GaAl2SbAs2 (I-4m2, No. 119), at a pressure of 6 GPa; PBE; electron effective mass m*: 0.35 m0
KLaTi2O6 (Pmm2); PBEsol (remark: doubtful); electron effective mass m*: 0.60 m0
Bi4S3Te3, free-standing 2D crystal, uniaxial strain εyy = +1%, y in-plane and ⊥ shortest lattice vector; PBE; electron effective mass m*: 0.12 m0
TiPt2S2Se4, free-standing 2D crystal, uniaxially strained by -2% along a shortest lattice vector; SCAN (remark: doubtful); electron effective mass m*: 0.42 m0